{"formula": "Hg2NiTeO6", "sg": "R-3", "xc": "DFT (r2SCAN)", "density [g/cm³]": 9.58, "energy above competing phases [meV/atom]": 44, "cohesive energy [eV/atom]": 3.31}
{"formula": "orthorhombic Ba-Au-Sn compound Ba₂Au₃Sn", "sg": "Pmm2", "xc": "r2SCAN+rVV10", "density [g/cm³]": 9.50, "energy above competing phases [meV/atom]": 45, "cohesive energy [eV/atom]": 3.97, "states at Fermi level [per eV per atom]": 0.38}
{"formula": "Sc2Zr3N4", "sg": "C2/m", "xc": "r2SCAN+rVV10", "density [g/cm³]": 5.91, "energy above competing phases [meV/atom]": 58, "cohesive energy [eV/atom]": 6.96, "states at Fermi level [per eV per atom]": 0.36}
{"formula": "Pd5CdS", "sg": "P4/mmm", "xc": "DFT (r2SCAN)", "density [g/cm³]": 10.25, "energy above competing phases [meV/atom]": -15, "cohesive energy [eV/atom]": 3.84, "states at Fermi level [per eV per atom]": 0.34}
{"formula": "Sc6SeS5", "sg": "C2/m", "xc": "r2SCAN+rVV10", "density [g/cm³]": 3.92, "energy above competing phases [meV/atom]": 31, "cohesive energy [eV/atom]": 5.70, "states at Fermi level [per eV per atom]": 0.46}
{"formula": "monoclinic AgCdAlS₃ (silver cadmium aluminum sulfide)", "sg": "Cm", "xc": "r2SCAN+rVV10", "density [g/cm³]": 4.26, "energy above competing phases [meV/atom]": 33, "cohesive energy [eV/atom]": 3.74}
{"formula": "C15 YIr₂", "sg": "Fd3̄m", "xc": "DFT-PBEsol", "density [g/cm³]": 14.95, "energy above competing phases [meV/atom]": -164, "states at Fermi level [per eV per atom]": 0.55}
{"formula": "rhombohedral ordered Ba₀.₂Sr₀.₄Ca₀.₄F₂", "sg": "R3̄m", "xc": "DFT (r2SCAN)", "density [g/cm³]": 4.09, "energy above competing phases [meV/atom]": 31, "cohesive energy [eV/atom]": 5.44}
{"formula": "trigonal ScCrTeO₆", "sg": "P3̄1c", "xc": "r2SCAN+U", "density [g/cm³]": 5.28, "energy above competing phases [meV/atom]": 21}
{"formula": "Y24Cu7RuO48", "sg": "P1", "xc": "r2SCAN+U", "density [g/cm³]": 5.52, "energy above competing phases [meV/atom]": 56}
{"formula": "orthorhombic Rh-Au-In compound Rh₆AuIn₅", "sg": "Cmmm", "xc": "DFT (r2SCAN)", "density [g/cm³]": 11.80, "energy above competing phases [meV/atom]": -12, "cohesive energy [eV/atom]": 4.45, "states at Fermi level [per eV per atom]": 0.19}
{"formula": "La2Pd4Cu3", "sg": "C2/m", "xc": "DFT (r2SCAN)", "density [g/cm³]": 9.31, "energy above competing phases [meV/atom]": 69, "cohesive energy [eV/atom]": 4.52, "states at Fermi level [per eV per atom]": 0.50}